First-principles data

r2SCAN+rVV10 with HSE06 band edges gives a GeI$_2$/MoTe$_2$ van der Waals heterostructure a conduction band offset of GeI$_2$ with respect to MoTe$_2$ of 0.100 eV.
r2SCAN+rVV10 with HSE06 band edges predicts that a GaSe/ZnPS$_3$ van der Waals heterostructure has a conduction band offset of GaSe with respect to ZnPS$_3$ of -0.004 eV.
r2SCAN+rVV10 with HSE06 band edges predicts that a PtTeSe/MoSTe van der Waals heterostructure (remark: unreliable, as it has next to no gap) has a conduction band offset of PtTeSe with respect to MoSTe of -1.028 eV.
r2SCAN+rVV10 with HSE06 band edges predicts that a WTe$_2$/MoSi$_2$N$_4$ van der Waals heterostructure has a conduction band offset of WTe$_2$ with respect to MoSi$_2$N$_4$ of 0.051 eV.
r2SCAN+rVV10 with HSE06 band edges gives an In2Se3-oct/HfSeS van der Waals heterostructure a conduction band offset of In$_2$Se$_3$-oct with respect to HfSeS of -0.657 eV.
r2SCAN+rVV10 with HSE06 band edges gives a BiOBr/GaS van der Waals heterostructure a conduction band offset of BiOBr with respect to GaS of -1.326 eV.
r2SCAN+rVV10 with HSE06 band edges gives WSi2N4 on MoTeSe a conduction band offset of WSi$_2$N$_4$ with respect to MoTeSe of 1.191 eV.
r2SCAN+rVV10 with HSE06 band edges predicts that a HfS$_2$/Cu$_2$WS$_4$ van der Waals heterostructure has a conduction band offset of HfS$_2$ with respect to Cu$_2$WS$_4$ of -0.981 eV.